Crystal; Space group; Case; Theory; Remark; Result
TlLuPI; -; 2D sheet; hybrid DFT (HSE06); doubtful; EA 3.10 eV
Ag5Pb2O6; P-31m; neutral Pb vacancy, 26-atom cell; DFT (r2SCAN); -; "mean outward displacement of first-shell atoms from the defect site 0.341 Å; maximum host-atom displacement 0.353 Å"
Cd6Te3S2Se; Cm, No. 8; -; vdW-DF; -; volume per atom 33.7 Å³/atom
6R-CaSi2; -; Al_Si center (site 1 of 2), 1 of 16 replaced; RPBE; doubtful: it includes the strain energy of another functional's geometry; substitutional energy 0.20 eV